trigonal niobium subnitride (Nb2N) (P-31m), Co diffusion by exchange with a vacancy, replacing niobium, with a niobium-site vacancy as its partner by HSE06 on r2SCAN geometries (remark: a hybrid on so coarse a k-mesh is unreliable in a metal) -> magnetic moment of Co (in the lowest state) 2.11 μB
C (Fd-3m), in compression along [100], other stresses relaxed by r²SCAN -> true compressive stress (at 0.8% compressive strain) 8.82 GPa, true compressive stress (at 2% compressive strain) 22.2 GPa, true compressive stress (at 4% compressive strain) 44.8 GPa, true compressive stress (at 6% compressive strain) 67.8 GPa, true compressive stress (at 8% compressive strain) 90.9 GPa, true compressive stress (at 10% compressive strain) 114.0 GPa
amorphous oxide of In and Zn in the atomic ratio 2:1, In atom (bonded to 5 O; 3.84 Å from the defect) at an O vacancy (charge +2; the missing O was bonded to 3 In; nearest metals In at 2.2 Å, In at 2.2 Å, In at 2.8 Å, In at 3.3 Å and In at 3.6 Å) by HSE06 on r2SCAN geometries (remark: such values missed their lab check, which had only other elements; a learned potential made the glass; includes a lasting rearrangement of the glass) -> quadrupole coupling C_Q of ¹¹⁵In 323 MHz
orthorhombic Al2 Co1 Y1 (Cmcm), r2SCAN-relaxed structure, a < c < b by r2SCAN + Boltzmann transport with a constant mean free path (remark: not checked against measurements) -> transverse orbital magnetoresistance Δρ/ρ (averaged over three axes, with field times mean free path at 100 T nm) 1.6 %, transverse orbital magnetoresistance Δρ/ρ (averaged over three axes, with field times mean free path at 1000 T nm) 35 %, longitudinal orbital magnetoresistance Δρ/ρ (averaged over three axes, with field times mean free path at 100 T nm) 0.51 %, longitudinal orbital magnetoresistance Δρ/ρ (averaged over three axes, with field times mean free path at 1000 T nm) 13 %
cubic indium monoarsenide (InAs) (F-43m), tensile axis ∥ [110], all other σij = 0 by RPBE -> true tensile stress (at 1% tensile strain) 0.63 GPa, true tensile stress (at 2.5% tensile strain) 1.52 GPa, true tensile stress (at 5% tensile strain) 2.89 GPa, true tensile stress (at 7.5% tensile strain) 4.06 GPa, true tensile stress (at 10% tensile strain) 5.07 GPa, true tensile stress (at 12.5% tensile strain) 5.89 GPa
regular Si-N bond near the interface of Si2N2O on Si(001), 2.2 Å into the amorphous Si2N2O from interface 1, total charge 0, reaction: Si-N + HF → Si-F + H-N by r2SCAN+rVV10 (remark: one path at one site in one model; the bonds that change differ from those named; may include a change elsewhere in the stack; more than one step, with one saddle converged; not checked against measurements) -> energy of the transition state relative to the neutral site alone and HF in the gas 1.10 eV
Pt(111) with a terrace F coverage of 0.9 nm⁻², etch step *PtF4 + *F → PtF5(g) (the Pt is an adatom, and takes F from the terrace), 1.07 nm² slab cell by transition-state theory on r2SCAN+rVV10 (remark: not checked against measurements; its electronic state is in doubt; the products lie above the transition state) -> log10 of the rate constant of crossing the barrier in s⁻¹ (from the start of the path, 25 °C) -4.9, log10 of the rate constant of crossing the barrier in s⁻¹ (from the start of the path, 250 °C) 2.5, log10 of the rate constant of crossing the barrier in s⁻¹ (from the start of the path, 600 °C) 6.4
M-phase (P21/c) ZrO2 (001) film with 6 layers of metal ions and vacuum on both sides, uncapped, biaxial strain: -1.5% by r2SCAN+rVV10 (remark: not checked against measurements) -> surface energy (mean of both faces, relative to the equally strained crystal) 1.8 J/m2, energy relative to the bulk monoclinic (P21/c) phase without strain 496.4 meV per cation, energy of the equally strained crystal that it was cut from relative to the bulk monoclinic (P21/c) phase without strain 21.0 meV per cation, magnitude of the difference between its faces' vacuum levels 0.00 eV
Ta3N5 (Cmcm), W on Ta's site, on the 8f site with 6 N neighbours at a mean 2.09 Å, with the pure elements as reservoirs by r2SCAN with HSE06 band edges (remark: not checked against measurements) -> formation energy with Fermi level in mid gap 1.80 eV, most stable charge with Fermi level in mid gap 1 e
amorphous In-Ga-Zn oxide (In:Ga:Zn = 3:2:1), In atom (bonded to 5 O at 2.07 to 2.22 Å), defect-free, quenched sample 2 by HSE06 on r2SCAN geometries (remark: such values missed their lab check, which had only other elements; a learned potential made the glass) -> quadrupole coupling C_Q of ¹¹⁵In 261 MHz
gas-phase ion-pair formation e⁻ + Sn(NEtMe)3 → Sn(NEtMe)2⁻ + NEtMe⁺ (rearranged) + e⁻ by PBE0-D3(BJ)//ωB97X-D3(BJ) (remark: not checked against measurements) -> thermochemical threshold energy at 0 K 5.54 eV
am-Ga2O3, Ga atom (neighbours O at 1.86, 1.88, 2.05 and 2.15 Å; H at 1.64 Å; nearest metal Ga at 3.07 Å; 1.64 Å from the defect) at an O vacancy holding one H (charge +1; as H on metal; the missing O was bonded to 3 Ga; nearest metals Ga at 1.8 Å, Ga at 1.8 Å, Ga at 2.6 Å, Ga at 3.1 Å and Ga at 3.4 Å) by r2SCAN ΔSCF (remark: not checked against measurements; a learned potential made the glass; without the cell's charged background, about 0.2 eV higher per unit of positive charge) -> core-level Ga 2p binding-energy shift (relative to its element's mean in the defect-free film) 0.62 eV
bond cleavage in TaI2* yielding TaI* + I* on ε-TaN(10-11) terminated by N atoms by optB88-vdW//rev-vdW-DF2 (remark: this method puts whole depositions too far uphill) -> reaction energy (each species adsorbed separately) -0.22 eV
surface reaction MoCl4_ads → MoCl3_ads + Cl_ads on Mo(110) with 10.7 × 10¹⁴ cm⁻² of preadsorbed NH, slab cell with a surface area of 1.12 nm² by rev-vdW-DF2 -> Mo-Cl distance in the transition state (breaking bond) 3.00 Å, magnitude of the transition state's imaginary frequency (rigid slab) 73 cm-1, net Bader charge on the adsorbate in the transition state -1.08 e
amorphous oxide of In and Zn in the atomic ratio 1:5, Zn atom (neighbours O at 1.89, 2.02 and 2.07 Å; H at 1.58 Å; nearest metal Zn at 2.86 Å; 1.58 Å from the defect) at interstitial H (charge -1; as H on metal; nearest metals Zn at 1.6 Å, Zn at 1.9 Å, Zn at 2.4 Å, Zn at 2.4 Å and Zn at 2.9 Å) by r2SCAN ΔSCF (remark: not checked against measurements; a learned potential made the glass; usually not the lowest form at this charge; without the cell's charged background, about 0.2 eV higher per unit of positive charge) -> core-level Zn 2p binding-energy shift (relative to its element's mean in the defect-free film) -0.02 eV
substitutional H at the O site in an amorphous SiO2 stack between Mo(110) electrodes with 1.8 extra O/nm², distance to the outermost electrode plane 1.1 Å, interface 1, neighbours: 2 Mo, 1 Si, sheet density 8.9×10¹³ cm⁻² by PBEsol (remark: one site in one model; the defect moves or rebonds away from this site; includes a wider rearrangement of the stack; not checked against measurements) -> formation energy at the electrode's Fermi level (against H2 molecules and O2 molecules) 3.39 eV
a shorted capacitor of tetragonal (P4mm) BaTiO3 (001) between Ru-ended RuAl(001) electrodes, 16 cation planes thick, ending in TiO2 below and BaO above, CsCl-type RuAl strained to fit the film, abrupt single-domain model, at the bottom electrode by PBEsol with a finer k-mesh on r2SCAN+rVV10 geometries (remark: the same calculation in r2SCAN+rVV10 missed its lab check; the electrode is strained by up to 5.9%; carriers spilled into the film in r2SCAN+rVV10, so barriers and fields reflect a pinned band edge, not the interface; includes any change in the interface's bonding) -> change in the electron barrier on polarization switching (pointing away from the electrode minus toward it) 0.45 eV
pair of neutral Rh atoms in vacuum, pair energy minus the sum of the isolated-atom energies, lowest state found by scalar-relativistic MP2 (remark: not checked against measurements) -> interaction energy (0.4 Å apart) 5561.0 eV, interaction energy (0.45 Å apart) 3950.5 eV, interaction energy (0.5 Å apart) 2903.4 eV, interaction energy (0.6 Å apart) 1656.0 eV, interaction energy (0.8 Å apart) 550.0 eV, interaction energy (0.9 Å apart) 320.6 eV
cubic copper (Cu) (Fm-3m), Li diffusion by exchange with a vacancy, replacing copper, with a copper-site vacancy as its partner by RPBE on r2SCAN geometries (remark: not checked against measurements) -> migration barrier (in all three dimensions) 0.64 eV, top of the highest hop in which the guest moves (above the lowest guest-vacancy pair) 0.28 eV, solute-vacancy binding energy (positive if they attract) 0.03 eV
IrI3 (Fddd) by r2SCAN+rVV10//rev-vdW-DF2 (remark: not checked against measurements) -> formation energy (from solid Ir and I₂ gas) -0.5 eV/atom
Mo in place of one Sc atom 2.6 Å below the Sc-terminated ScSi(010) surface, axes c < a < b by BEEF-vdW on rescaled rev-vdW-DF2 geometries (remark: the same calculation in rev-vdW-DF2 missed its lab check on pure metals; run without spin, though it may be magnetic) -> substitution energy (Mo taken from solid Mo, Sc returned to solid Sc) 1.52 eV
the aqueous cleavage of the Si-Si bond of SiH(SiH3)2-SiH3 (a cluster model of silicon) by H2F3⁻, 3 further explicit waters, etchant at 1 mol/L, associative path by ωB97M-V/SMD//B3LYP-D4 (remark: this method missed its lab check; the change with temperature is unreliable) -> Gibbs energy barrier at 80 °C (largest rise from the reactants or any minimum reached first) 121.1 kJ/mol, log10 of the Eyring rate per bond in s⁻¹ (80 °C, 1 mol/L of etchant) -5.0
H-terminated Si(001)-(2×1) apart from the reaction site, with one Ga atom in the nearest equivalent top-layer site not bonded to the reaction site, reaction SiHCl3(g) → SiHCl2* + Cl* (dissociative adsorption) at the two atoms of one dimer (bare Si and bare Si), no H bonded to Ga, surface unit cell of 2.36 nm² by HSE06-D3(BJ)//r2SCAN+rVV10 (remark: r2SCAN+rVV10 missed its lab check on barriers) -> activation barrier (from the adsorbed state) 0.22 eV, transition-state energy (relative to the separated reactants) -0.43 eV, reverse barrier 2.23 eV, overall barrier (largest rise from any state to a later one) 0.22 eV
hydroxylated α-Al2O3(0001) termination with 15.3 μ-OH/nm², surface O atom (bonded to H and 2 Al, and to Sn of the adsorbate; donating 2 H bonds to O; 0.1 Å above the adsorbate-free surface's top heavy atom) beside reacted SnF4 (split into F3HOSn (with OH from the slab, on O) and F (on Al)), surface coverage 0.73 nm⁻² by r2SCAN+rVV10 (remark: other products may be lower) -> bond length O-H 1.00 Å, shortest bond length O-Al 1.92 Å, longest bond length O-Al 2.24 Å, bond length O-Sn (to the adsorbate) 2.07 Å, shortest hydrogen-bond length from H to its acceptor (donated to O) 1.86 Å
bare AlN(10-10), F atom (in F4W; bonded to W, and to Al of the surface; one of 2 alike) of reacted WF6 (split into F4W (on Al and N) and 2 × F (on Al)), coverage 1.08 per nm² by r2SCAN ΔSCF on r2SCAN+rVV10 geometries (remark: not checked against measurements; other products may be lower) -> core-level F 1s binding-energy shift (relative to F bonded to W in gaseous WF6) -2.76 eV, initial-state part of the F 1s shift (relative to F bonded to W in gaseous WF6) -1.85 eV, final-state (screening) part of the F 1s shift (relative to F bonded to W in gaseous WF6) -0.91 eV
free pair of neutral potassium and ruthenium atoms, pair energy minus the sum of the isolated-atom energies, lowest state found by scalar-relativistic PBE0 (remark: not checked against measurements) -> interaction energy (1.2 Å apart) 46.77 eV, interaction energy (1.3 Å apart) 30.36 eV, interaction energy (1.4 Å apart) 19.33 eV, interaction energy (1.5 Å apart) 11.95 eV, interaction energy (1.6 Å apart) 7.225 eV, interaction energy (1.8 Å apart) 2.532 eV
Ta2O5 in non-crystalline form, reaction Ta-O + H2 → Ta-H + H-O of one molecule with one Ta-O bond, for one 1.92 Å Ta–O bond chosen for its low-energy transition state, attacked Ta coordinated by 5 O, leaving O by 2 Ta, Ta–O–Ta angle 132° by PBE0-D3(BJ) on r2SCAN+rVV10 geometries (remark: not checked against measurements; a learned potential made the glass; the search is unsure in glasses with a metal) -> energy of the molecule beside the bond before it reacts (relative to the free gas and the empty glass) 0.05 eV
rock-salt ZrN (Fm-3m), r2SCAN structure by r²SCAN -> ballistic conductance per area (across the (001) plane) 1.06 ×10¹⁵ S/m², ballistic conductance per area (across the (110) plane) 1.14 ×10¹⁵ S/m², ballistic conductance per area (across the (111) plane) 1.17 ×10¹⁵ S/m²
bilayer of α-In2Se3-type In2S3 (fourfold side up) on α-In2Se3-type In2S3 (fourfold side down) in AbBcA BcAaB stacking, stacking listed bottom to top, anions in uppercase by optB86b-vdW (remark: not checked against measurements) -> interlayer shear mode of rigid layers 16.4 cm-1, interlayer breathing mode of rigid layers 24.6 cm-1
gas-phase dissociative ionization e⁻ + Mg(SMe)2 → Mg(SMe) + SMe⁺ + 2 e⁻ by B2GP-PLYP-D3(BJ)//ωB97X-D3(BJ) (remark: not checked against measurements) -> thermochemical threshold energy at 0 K 12.26 eV
N substituting for the Ge atom at a dangling-bond site (three Ge back bonds) near the Al2O3/Ge(001) interface, at a depth of 0.5 Å in Ge, measured from interface 2 between its lower (001) face and Al2O3 by TASK (remark: one site in one model; shallow levels aren't counted) -> stable charge with the Fermi level at the VBM of Ge 0.00 e, stable charge with the Fermi level at the CBM of Ge -1 e
tetragonal moly disilicide (MoSi2) (I4/mmm), C11b-type structure, fully relaxed shear deformation in the (013)[100] system by r²SCAN -> lowest phonon frequency (over a small supercell's wavevectors without the translations, negative if imaginary, at 17.5% shear strain) 2.18 THz